Computed values

GGA-PBEsol run on VMn2Si [P4/mmm] finished: D(E) averaged from about 0.2 eV below to about 0.2 eV above EF = 0.830 states/eV per atom, average electron speed at the Fermi level = 2.390 10⁵ m/s, spin polarization P close to the Fermi level = -48.62 %, maximum site-projected spin moment = 0.523 μ_B, magnetocrystalline anisotropy energy (MAE, easy axis positive) = 0.012 meV per atom, E_MCA/V (easy axis positive) = 0.171 MJ/m³
r²SCAN run on Mo2N [I41/amd], +3.6% shear strain between [110] and [001] finished: average nearest-neighbor distance = 2.095 Å, smallest first-neighbour distance of nitrogen = 2.095 Å, maximum first-shell bond length around nitrogen = 2.134 Å
SCAN run on MoW6 [C2/m], at 3 GPa finished: D(E) averaged from about 0.2 eV below to about 0.2 eV above EF = 0.441 states/eV per atom
PET-MAD-S 1.6 (machine-learned potential) run on K2CuAuCl6 (potassium copper gold chloride) [I4/mmm] finished: formation enthalpy = -1.28 eV/atom
rVV10 run on S3TeTi2 [P3m1] finished: average volume per atom = 21.6 Å³ per atom
WC run on HfRh4Ag2Si (hafnium rhodium silver silicide) [P4/mmm] finished: D(E) averaged from about 0.2 eV below to about 0.2 eV above EF = 0.587 states/eV per atom
r²SCAN run on In6AlAs2P5 [Cm] finished: CBM effective mass = 0.08 m0
DFT-LDA run on W2MoSe6 (tungsten molybdenum selenide) [P-6m2], +1.5% biaxial strain in the (0001) plane, other dimensions held finished: calculated energy gap = 0.87 eV
r²SCAN run on LaCuAl intermetallic [P-6m2], on the lattice of LaPdAl finished: average nearest-neighbor distance = 2.818 Å, ⟨dNN⟩ (Cu site, 3-fold coordination) = 2.577 Å
OFR2 run on NiRhPdGa intermetallic [F-43m] finished: magnetic moment per atom = 0.23 Bohr magnetons per atom
TM run on S6SeTeW4 [P1] finished: calculated smallest direct gap = 1.527 eV
GGA-PBEsol run on Fr2NiH4 (francium nickel hydride) [I4/mmm] (remark: doubtful) finished: harmonic average of the effective mass of holes over crystal directions = 6.281 m0
BEEF-vdW run on Mn5Co6Al [Cmmm] (remark: doubtful: it includes the strain energy of another functional's geometry) finished: formation enthalpy = -0.14 eV/atom
DFT-LDA run on RhCo3Ni2Ga6 intermetallic [I4/mmm], on the lattice of RhCo3Ni2Al6 (remark: doubtful) finished: magnetic moment per atom = 0.00 Bohr magnetons per atom
r²SCAN run on Mg2Hg2ZnTe5 (magnesium mercury zinc telluride) [I-4m2], -1% biaxial strain in the (001) plane finished: average volume per atom = 33.2 Å³ per atom
MS0 run on Ta2Ni intermetallic [I4/mmm], on the lattice of Ta2Pt finished: D(E) averaged from about 0.2 eV below to about 0.2 eV above EF = 1.009 states/eV per atom, average electron speed at the Fermi level = 3.751 10⁵ m/s
r²SCAN+D3(BJ) run on C18H4Cl4As4S4 [P-1], +1.5% uniaxial strain along [001] finished: average volume per atom = 16.0 Å³ per atom
HSE run on MgCdSe2 (magnesium cadmium selenide) [P4/mmm] finished: calculated smallest direct gap = 1.431 eV, GH = 37.89 GPa, isotropic Young's modulus in the Voigt–Reuss–Hill (VRH) scheme = 95.88 GPa, elastic constant C11 = 118.7 GPa, elastic constant C12 = 43.62 GPa, elastic constant C13 = 41.83 GPa
GGA-PBEsol run on Ta3NbCo8Ga4 intermetallic [Pm-3m], spins ferromagnetic finished: formation enthalpy = -0.38 eV/atom
MACE-MPA-0 (machine-learned potential) run on CrCuGa2Ir2Ti2 [Fmm2] finished: polycrystalline transverse sound velocity = 2.530 km/s, Debye temperature from elastic wave velocities = 350.2 K
r²SCAN+D3(BJ) run on OS2Sc2 [P4/nmm] finished: elastic constant C33 = 161.4 GPa, elastic constant C44 = 10.86 GPa, ν_VRH = 0.343
PBEsol+D3 run on Sr2LuInTe4 [P2/m] finished: formation enthalpy = -1.32 eV/atom
GGA-PBEsol run on RbCuMgS2 (rubidium copper magnesium sulfide) [Cmme] finished: compression modulus = 26 GPa
HSE run on GeN4Sc2Zn [I-42m] finished: lowest zone-center optical phonon frequency (negative if imaginary) = 167.8 cm^-1
GGA-PBEsol run on CuInSiTe4 [I-4] (remark: doubtful) finished: εs = 14.1
GGA-PBEsol run on Rb2AgCoCl6 (rubidium silver cobalt chloride) [P-3m1] finished: compression modulus = 12 GPa
PET-OMat-S (machine-learned potential) run on ZrCoNiZn intermetallic [F222], -1.5% biaxial strain in the (110) plane (remark: doubtful: it relaxed to a cell whose proportions differ from the given one's by over 8%) finished: average volume per atom = 14.0 Å³ per atom
DFT-LDA run on MgZn7O8 (magnesium zinc oxide) [P3m1] finished: harmonic average of the effective mass of holes over crystal directions = 0.595 m0
r²SCAN run on Ba4O12Ru2TaZr [R-3m], -0.5% biaxial strain in the (0001) plane finished: D(E) averaged from about 0.4 eV below to about 0.4 eV above EF = 0.226 states/eV per atom, spin polarization P close to the Fermi level = -99.00 %, maximum site-projected spin moment = 0.948 μ_B, strain energy = 0.512 meV per atom, mean in-plane normal stress in the tension-positive convention = -1.169 GPa
HSE run on CaMg3Ti4N8 (calcium magnesium titanium nitride) [P1] finished: calculated smallest direct gap = 3.779 eV
r²SCAN run on Al4GeS10Zr [Amm2], -0.5% biaxial strain in the (100) plane (remark: doubtful) finished: CBM effective mass = 0.92 m0
r²SCAN+D3(BJ) run on BiNS2F6 [Cmmm], +1.5% shear strain between [100] and [010] (remark: doubtful) finished: harmonic average of the effective mass of holes over crystal directions = 1.186 m0